Calculated properties

* BaCu2GeS3Se in #1: r2SCAN (remark: without LO-TO splitting) ω_max(Γ) 383 cm^-1
* Rb2CaPbO4 in P2/m: LDA (remark: doubtful) mean electronic dielectric constant ε∞ 4.371, direction-averaged n(0) 2.091
* K2Pt3Se4 in Fmmm: HSE06 cell volume per atom 27.0 Å³ per atom
* GaAl2As2Sb in #119, +0.75% [100] uniaxial strain: PBEsol cell volume per atom 25.0 Å³ per atom
* Ca-Ag-In compound CaAg2In in #225: N12-SX electronic DOS in a window of about ±0.2 eV centered on the Fermi energy 0.340 states/eV per atom, average Fermi velocity 9.900 10⁵ m/s
* LiAg5Sb2O8 in #81: r2SCAN bulk modulus K 69 GPa
* Ga5SbAs4 in I-4: LDA cell volume per atom 23.2 Å³ per atom
* In4Al3P6Sb in #8, under +1.5% shear between [001] and [010]: evGW@r2SCAN theoretical direct gap Eg,dir 2.055 eV